1. monoclinic TaNbSb2O10 (Pm, no. 6), ε_biax = -1.5% in the (100) plane: DFT (PBEsol) longest O–X distance (X = first-shell neighbor) 2.183 Å, perpendicular strain ε_⊥ along the (100) normal 0.866 %
2. orthorhombic ScPb2NbO6 (Pmm2, no. 25), under uniaxial strain of +1.5% in the [010] direction: r2SCAN meta-GGA longest O–X distance (X = first-shell neighbor) 2.247 Å, mean transverse normal strain -0.517 %
3. orthorhombic MgZnO2 (Pmc21, no. 26): DFT (PBEsol) longest O–X distance (X = first-shell neighbor) 1.987 Å
4. Ba3Ti2SnO9 (Cmm2), -1.2% uniaxial strain along [010]: r2SCAN meta-GGA longest O–X distance (X = first-shell neighbor) 2.079 Å, mean transverse normal strain 0.347 %
5. orthorhombic SiCO4 (Cmmm, no. 65), at 8 GPa: PBE+D3(BJ) longest O–X distance (X = first-shell neighbor) 1.675 Å, ΔV/V -8.629 %
6. orthorhombic SnGeO4 (Cmmm, no. 65): DFT (PBEsol) longest O–X distance (X = first-shell neighbor) 2.080 Å
7. SrCaTi2O6 (Cmmm), -1% biaxial strain in the (001) plane: r2SCAN meta-GGA longest O–X distance (X = first-shell neighbor) 1.969 Å, perpendicular strain ε_⊥ along the (001) normal 0.724 %
8. orthorhombic CuSeO4 (Cmcm, no. 63), under uniaxial strain of -1.5% in the [100] direction: DFT (PBEsol) longest O–X distance (X = first-shell neighbor) 1.702 Å, mean transverse normal strain 0.616 %
9. monoclinic HfTiO4 (P21/c, no. 14), under uniaxial strain of -2% in the [100] direction: DFT (PBEsol) longest O–X distance (X = first-shell neighbor) 2.087 Å, mean transverse normal strain 0.664 %
10. orthorhombic HfZr3O8 (Amm2, no. 38): DFT (PBE) longest O–X distance (X = first-shell neighbor) 2.082 Å
11. monoclinic Cu4In3AlO8 (P2/m, no. 10), at 6 GPa: r2SCAN meta-GGA longest O–X distance (X = first-shell neighbor) 2.195 Å, ΔV/V -3.858 %
12. Tl6AsSbO6 (Cm), at 2 GPa: DFT (PBE) longest O–X distance (X = first-shell neighbor) 1.993 Å, ΔV/V -10.59 %